Q: What does r2SCAN with spin–orbit coupling give for BiSbTe3 (P2/m, monoclinic) (remark: The undoped crystal's own electrons and holes change the coefficient by 10 μV/K or more up to 10¹⁹ per cm³ at 300 K, up to 10²⁰ at 600 K and up to 10²⁰ at 900 K, and the second set's often at heavier doping and lower temperature too. Those values hang on the gap, and on giving electrons and holes the same relaxation time. r2SCAN usually makes a gap too narrow. HSE06 gives these bands a gap of 0.12 eV)?
A: The σ_3/τ (undoped, 300 K) is 0.19 ×10¹⁸ per Ω m s, the σ_3/τ (undoped, 600 K) is 1.3 ×10¹⁸ per Ω m s and the σ_3/τ (undoped, 900 K) is 2.8 ×10¹⁸ per Ω m s.

Q: What does r2SCAN meta-GGA give for Na6PbO5 (I4mm)?
A: The F_vib(50 K) is 48 meV atom⁻¹, the F_vib(100 K) is 46 meV atom⁻¹, the F_vib(200 K) is 34 meV atom⁻¹, the F_vib(298 K) is 12 meV atom⁻¹, the F_vib(600 K) is -92 meV atom⁻¹ and the F_vib(1000 K) is -289 meV atom⁻¹.

Q: What does r2SCAN+rVV10 give for LaGaSe2 (Pm, monoclinic) (at 300 kelvin)?
A: The median mean free path of heat-carrying phonons is 28 nm, the median v_g of heat-carrying phonons is 2.3 km s⁻¹ and the median lifetime of heat-carrying phonons is 11 ps.

Q: What does r2SCAN with spin–orbit coupling give for holes in Au3SbS3 (R3c)?
A: The thermoelectric power at 900 K and a carrier density of 1e+18 cm⁻³ is 693 μV/K, the thermoelectric power at 900 K and a carrier density of 1e+19 cm⁻³ is 499 μV/K, the thermoelectric power at 900 K and a carrier density of 1e+20 cm⁻³ is 308 μV/K and the thermoelectric power at 900 K and a carrier density of 1e+21 cm⁻³ is 150 μV/K.

Task: estimate the r2SCAN+U result for BaTb2NiO5 (Immm, orthorhombic).
Answer: formation energy from the elements -3.1 eV per atom

Q: What does DFT (PBEsol) give for Fe8Al (I4/mmm)?
A: The ρ (I ∥ a) at 300 K is 21 uOhm cm and the resistivity ρ_c at T = 300 K is 18 uOhm cm.

Task: estimate the r2SCAN meta-GGA result for SbP3O9 (Cc, monoclinic) (remark: signs depend on the cell's orientation).
Answer: piezo constant e31 -0.08 C m⁻², piezo constant e32 -0.04 C m⁻², piezo constant e33 -0.46 C m⁻² and piezo constant e35 0.11 C m⁻²

Task: estimate the r2SCAN+U and HSE06 result for NiCoMnF6 (P4_2nm, tetragonal).
Answer: square of the largest thickness-shear coupling factor k 0.0 %, thin-film piezo coefficient e31f (max.) 0.02 C m⁻² and highest figure of merit for piezoelectric energy harvesting 0.01 GPa

Task: estimate the r2SCAN+U result for BaSrBiFeO6 (F-43m, cubic).
Answer: magnitude of the Fe spin magnetic moment with spin-orbit coupling 3.92 Bohr magnetons

Task: estimate the r2SCAN meta-GGA result for Sm2BiO2 (I4/mmm) (remark: has imaginary modes).
Answer: maximum imaginary frequency in the phonon spectrum (given as negative) -23 1/cm

Task: estimate the r2SCAN+rVV10 result for CrTeS4 (P2/m, monoclinic) (at 600 kelvin).
Answer: grain-interior phonon thermal conductivity parallel to a at 100 nm grain size 4.7 W/m-K, b-axis lattice thermal conductivity of a single 100 nm grain 7.1 W/m-K and lattice thermal conductivity κ_L of an individual 100 nm crystallite along the c axis 0.61 W/m-K

Q: What does r2SCAN+U give for the P 2p3/2 core level of BaFe2(PO4)2 (P1)?
A: The BE relative to the VBM is 134.10 eV.

Task: estimate the r2SCAN+U and HSE06 result for FeCrF6 (R-3, rhombohedral).
Answer: static ε_r 7

Task: estimate the HSE06 with spin–orbit coupling result for holes in AgBiOS (P4/nmm).
Answer: thermoelectric power at 600 K and a carrier density of 1e+18 cm⁻³ 674 μV/K, thermoelectric power at 600 K and a carrier density of 1e+19 cm⁻³ 476 μV/K, thermoelectric power at 600 K and a carrier density of 1e+20 cm⁻³ 282 μV/K and thermoelectric power at 600 K and a carrier density of 1e+21 cm⁻³ 118 μV/K

Task: estimate the r2SCAN meta-GGA result for D024 HfPd3 (P63/mmc) (remark: without LO-TO splitting).
Answer: ω_max(Γ) 218 1/cm

Q: What does r2SCAN meta-GGA give for Sr2ZnS3 (Pnma)?
A: The fixed-lattice dE_VBM/dT at 300 K is 0.32 meV/K, the zero-point renormalization of the valence band maximum at fixed lattice parameters is 94 meV and the valence band edge shift at 300 K (fixed lattice) is 153 meV.

Q: What does r2SCAN meta-GGA give for In4Sb2S9 (P-3c1) (at 300 K)?
A: The percentage ratio of third-order to harmonic forces under classical thermal sampling is 20, the 4ph percentage of the scattering rate of heat-carrying modes is 12 and the wave-like tunneling share of κ_L in percent is 47.

Q: What does r2SCAN meta-GGA give for ordered Mg0.5Cd0.25Zn0.25O (I-42m, tetragonal)?
A: The electron Fröhlich coupling constant is 1.01, the electron polaron binding energy E_p is 72 meV, the electron polaron mass is 0.34 mₑ, the hole–LO-phonon Fröhlich coupling α_h is 2.63, the E_bind of the hole polaron is 194 meV and the polaron effective mass m_p* (holes) is 4.0 mₑ.

Task: estimate the r2SCAN meta-GGA result for InF2 (C2/c, monoclinic) (at 300 kelvin).
Answer: frequency ω at which the normalized cumulative κ_L reaches 50% 39 1/cm and frequency ω at which the normalized cumulative κ_L reaches 90% 390 1/cm

Q: What does r2SCAN+U give for GaCrO3 (C2/c)?
A: The net magnetic moment μ is 0.0 μ_B/atom.

Q: What does r2SCAN with spin–orbit coupling give for electrons in ZnWN2 (P6_3mc, hexagonal) (remark: The undoped crystal's own electrons and holes change the coefficient by 10 μV/K or more up to 10²⁰ per cm³ at 300 K, up to 10²⁰ at 600 K and up to 10²⁰ at 900 K, and the second set's often at heavier doping and lower temperature too. Those values hang on the overlap, and on giving electrons and holes the same relaxation time. r2SCAN can close a real gap. HSE06 gives these bands a gap of 0.35 eV)?
A: The thermoelectric power at 900 K and a carrier density of 1e+18 cm⁻³ is -81 μV/K, the thermoelectric power at 900 K and a carrier density of 1e+19 cm⁻³ is -88 μV/K, the thermoelectric power at 900 K and a carrier density of 1e+20 cm⁻³ is -138 μV/K and the thermoelectric power at 900 K and a carrier density of 1e+21 cm⁻³ is -120 μV/K.

Task: estimate the r2SCAN+rVV10 result for ordered Cd0.2Zn0.8Te (P3m1, trigonal).
Answer: minimum zinc–tellurium bond distance d_min 2.63 Å and minimum cadmium–tellurium bond distance d_min 2.77 Å

Q: What does HSE06 with spin–orbit coupling give for holes in SrZn2O3 (Immm)?
A: The thermoelectric power at 600 K and a carrier density of 1e+18 cm⁻³ is 722 μV/K, the thermoelectric power at 600 K and a carrier density of 1e+19 cm⁻³ is 524 μV/K, the thermoelectric power at 600 K and a carrier density of 1e+20 cm⁻³ is 327 μV/K and the thermoelectric power at 600 K and a carrier density of 1e+21 cm⁻³ is 137 μV/K.

Q: What does r2SCAN meta-GGA give for Ca2MgPt2 (Immm, orthorhombic)?
A: The dω_max/dP is 7.4 cm-1/GPa, the γ_i of the highest-frequency mode is 1.78, the minimum Grüneisen coefficient of vibrational modes with wavenumbers of at least 50 cm-1 is 1.12 and the elastic bulk modulus is 73 GPa.